Calculated properties

| crystal | system | theory | remark | result |
|---|---|---|---|---|
| reaction Ir(EtCp)(chd)* + O* → Ir(cyclo[C(CHCH3)CHCHCHCH])(chd)* + OH* on Ir(111) precovered with 5.0 O per nm² | 1.61 nm² cell, chd: 1,3-cyclohexadiene | harmonic transition-state theory on r2SCAN+rVV10//rev-vdW-DF2 | the same calculation in rev-vdW-DF2 missed its lab check on clean surfaces' barriers; an adsorbed state may be short-lived; may be too fast, as any rise to the separated fragments isn't counted | log10 of the forward rate constant in s⁻¹ at 200 °C, per site at unit coverages 1.2; log10 of the forward rate constant in s⁻¹ at 300 °C, per site at unit coverages 3.3; log10 of the forward rate constant in s⁻¹ at 400 °C, per site at unit coverages 4.8 |
| the reaction Ru(chd)(CO)3* → Ru(CO)3* + chd* on Ru(10-15) precovered with 11.8 H per nm² | 1.69 nm² cell, chd: 1,3-cyclohexadiene | harmonic transition-state theory on rev-vdW-DF2 | this method missed its lab check on clean surfaces' barriers; an adsorbed state may be short-lived; DFT didn't follow the whole path; may be too fast, as any rise to the separated fragments isn't counted | log10 k_fwd (s⁻¹) at 200 °C 2.5; log10 k_fwd (s⁻¹) at 300 °C 4.7; log10 k_fwd (s⁻¹) at 400 °C 6.3 |